When unstrained V2O5 (Pmmn) is measured, the electronic permittivity is 4 and the refractive index is 2.42. Calculations on alpha-V2O5 (Pmmn) (+3% biaxial strain in the (100) plane, other dimensions held) with r2SCAN yield a lowest zone-center optical phonon frequency (negative if imaginary) of 71.62 cm⁻¹, an orientationally averaged electronic relative permittivity ε$_r$,∞ of 4.816 and an orientationally averaged refractive index in the long-wavelength limit of 2.195.

With B3LYP, we obtain for K$_2$ZnGeCl$_6$ (R3, #146) (biaxially strained by +1.5% in the (10$\bar{1}$0) plane) a lowest zone-center optical phonon frequency (negative if imaginary) of 36.06 cm⁻¹.

Calculations on GaS (gallium(II) sulfide) (R$\bar{3}$m, #166) (strained +1.5% in shear between [11$\bar{2}$0] and [0001]) with BEEF-vdW yield a lowest zone-center optical phonon frequency (negative if imaginary) of 54.88 cm⁻¹.

Calculations on Ca4N2ClI (R-3m) (+2.4% biaxial strain in the (11-20) plane) with SevenNet-l3i5 (machine-learned potential) yield a lowest zone-center optical phonon frequency (negative if imaginary) of 46.59 cm⁻¹.

With rVV10, we obtain for AsNS$_2$F$_6$ (C2/m, #12) (at a pressure of 1 GPa) a lowest zone-center optical phonon frequency (negative if imaginary) of 60.91 cm⁻¹.

With HSE06+D3, we obtain for CdI2-type tin diselenide a lowest zone-center optical phonon frequency (negative if imaginary) of 118.2 cm⁻¹.

Calculations on BiO$_2$ (bismuth dioxide) (C2/c, #15) (under uniaxial strain of -0.8% in the [100] direction) with PBEsol yield a lowest zone-center optical phonon frequency (negative if imaginary) of 52.54 cm⁻¹.

Calculations on Ba$_2$TlSbO$_6$ (I4/m, #87) (at a pressure of 4 GPa) with r2SCAN yield a lowest zone-center optical phonon frequency (negative if imaginary) of 45.49 cm⁻¹.

Calculations on TiAlH$_6$ (No. 148) (on the lattice of CrAlH6) with PBEsol yield a lowest zone-center optical phonon frequency (negative if imaginary) of -357.2 cm⁻¹.

Calculations on Ba$_2$Ag$_2$Al (Immm, #71) (lattice parameters set to Sr$_2$Ag$_2$Al values) with PET-OMAD-S (machine-learned potential) yield a lowest zone-center optical phonon frequency (negative if imaginary) of 66.21 cm⁻¹.

With r2SCAN, we obtain for GdScO$_2$ (R$\bar{3}$m, #166) (at a pressure of 12 GPa) a lowest zone-center optical phonon frequency (negative if imaginary) of 129.9 cm⁻¹.

Calculations on Cr$_2$Ir (Cmcm, #63) (strained +3.38% in shear between [100] and [010]) with HSE06 yield a lowest zone-center optical phonon frequency (negative if imaginary) of 88.12 cm⁻¹.